Calculated properties

PBEsol predicts that an ordered alloy with Ru substituting for 1 of 16 W atoms in tungsten (W) (space group No. 229) (neutral W15Ru cell of symmetry Pm-3m, in tension along [100], other stresses relaxed) has a σ_true at 1% tensile strain of 3.82 GPa, a σ_true at 2.5% tensile strain of 9.04 GPa, a σ_true at 5% tensile strain of 16.4 GPa, a σ_true at 7.5% tensile strain of 22.2 GPa, a σ_true at 10% tensile strain of 25.3 GPa and a σ_true at 12.5% tensile strain of 25.9 GPa.
RPBE predicts that hexagonal vanadium disilicide (VSi2) (space group No. 180) (C40 structure, in tension along [2-1-10], other stresses relaxed) has a σ_true at 15% tensile strain of 26.8 GPa, a σ_true at 17.5% tensile strain of 27.5 GPa, a σ_true at 20% tensile strain of 27.5 GPa and a σ_true at 22.5% tensile strain of 26.9 GPa.
PBEsol predicts that tetragonal iridium oxide (IrO2) (space group No. 136) (rutile-type structure, in tension along [110], other stresses relaxed) (remark: past the first instability in r2SCAN) has a σ_true at 15% tensile strain of 36.6 GPa, a σ_true at 16.2% tensile strain of 35.9 GPa and a σ_true at 17.5% tensile strain of 33.9 GPa.
RPBE predicts that cubic scandium trialuminide (Al3Sc) (space group No. 221) (L12 structure, under a constant hydrostatic pressure of 4 GPa, in tension along [100], other stresses relaxed, stress and strain counted from the hydrostatic state) (remark: past the first instability in r2SCAN) has a σ_true at 30% tensile strain of 19.9 GPa, a σ_true at 32.5% tensile strain of 19.8 GPa, a σ_true at 35% tensile strain of 19.7 GPa, a σ_true at 37.5% tensile strain of 19.7 GPa, a σ_true at 40% tensile strain of 19.6 GPa and a σ_true at 42.5% tensile strain of 19.6 GPa.